With HSE06, we obtain for Y2Ag2Te3S (Cm) (remark: doubtful: it includes the strain energy of another functional's geometry) an E_mix (ref. YAgS2 and YAgTe2, both P-421m) of 17.15 meV atom⁻¹. Calculations on YAgTeS (Cmm2, orthorhombic) with HSE06 (remark: doubtful: it includes the strain energy of another functional's geometry) yield an E_mix (ref. YAgS2 and YAgTe2, both P-421m) of 30.02 meV atom⁻¹.